Computed values

[LAK on r²SCAN geometries] amorphous InGaZnO4, Zn atom (bonded to 3 O and 1 H; to 5 O without the defect; 1.77 Å from the defect) at an O vacancy holding one H (charge -1; as H on metal; the missing O was bonded to 1 In, 1 Ga and 2 Zn; nearest metals Zn at 1.9 Å, Zn at 2.1 Å, In at 2.7 Å, Ga at 2.7 Å and Zn at 3.1 Å) (remark: such values missed their lab check; a learned potential made the glass; metals trap two of the electrons, and in HSE06 such forms are almost never as stable as charge +1): C_Q(⁶⁷Zn) = -31.2 MHz